First-principles data

formula; system; theory; remark; elastic constant C11 [GPa]; elastic constant C22 [GPa]; elastic constant C33 [GPa]; elastic constant C23 [GPa]; elastic constant C13 [GPa]; elastic constant C12 [GPa]
polar Pca2₁ HfO2 with anion-site N at 3.12% and charge-compensating O vacancies at 1.56% of the O sites; single-domain (001)-oriented film, 0% biaxial strain, Hf32O61N2 supercell, axis 1 along the long axis, axis 3 along the polarization referenced to fluorite; PBEsol; not checked against measurements; 393; 394; 398; 134; 122; 154